DFT results

With PW91, we obtain for a substitutional zinc impurity at the aluminum site in Li<sub>3</sub>Al<sub>2</sub> (R-3m) (7.14% Zn-doped) a density of states within about 0.4 eV of the Fermi level of 0.205 states/eV per atom.
Calculations on a substitutional scandium impurity at the yttrium site in YAg<sub>2</sub> (I4/mmm) (on 1 of 9 sublattice sites) with DFT (LDA) yield a density of states within about 0.4 eV of the Fermi level of 0.395 states/eV per atom.